UPb₂TeO₈ [P2₁/c, No. 14], (001) surface plane, 4.0 Å film; hybrid DFT (HSE06); theoretical VBM–CBM gap 3.8 eV